Calculated properties

formula; case; functional; remark; result
amorphous InGaZnO4 of low density (4.75 g/cm³); "O atom (bonded to 2 Ga and 1 Zn; 2.84 Å from the defect) at an O vacancy holding two H (charge +2; as one H on metal and a hydroxyl; the missing O was bonded to 2 In, 1 Ga and 1 Zn; nearest metals Ga at 1.9 Å, In at 2.2 Å, In at 2.6 Å, Zn at 2.6 Å and Zn at 3.5 Å)"; HSE06 on r²SCAN geometries; "such values missed their lab check; a learned potential made the glass"; electric quadrupole coupling constant C_Q of the O-17 nucleus 5.16 MHz
Ru(0001), with a quarter layer of O in hcp hollows (2×2); "reaction Hf(NEtMe)4 → C12H31HfN4* + H* (by C-H scission, on the surface's metal atoms; Hf(NEtMe)4 = tetrakis(ethylmethylamido)hafnium), 1.01 nm² cell"; optB88-vdW//r²SCAN+rVV10; "r2SCAN+rVV10 missed its lab check on barriers; crowded by its periodic images"; "transition-state energy relative to the adsorbed state 0.44 eV; transition-state level, with the zero of energy at the separated reactants -2.41 eV"
acetone adsorbed on dried amorphous SiO2, with strained, exposed Si and 1.4 free OH per nm²; coverage 0.69 per nm², intact; rev-vdW-DF2//r²SCAN+rVV10; "the same calculation in r2SCAN+rVV10 missed its lab check; one small patch, and a learned potential made the glass; the surface is metastable, as it has a lower form; at best metastable, as a reacted form is lower in r2SCAN+rVV10"; binding energy to the surface (negative if bound) -1.29 eV
amorphous HfO2 with 6.7 OH per nm²; "C atom (bonded to 3 H and N; one of 6 alike) of intact adsorbed HfCp(NMe2)3, coverage 0.84 per nm²"; PBEsol ΔSCF on r²SCAN+rVV10 geometries; "not checked against measurements; one small patch, and a learned potential made the glass; at best metastable, as a reacted form is lower; a bond of the surface opens"; C 1s binding energy shift vs. C bound to 3 H and N in HfCp(NMe2)3 vapor -0.75 eV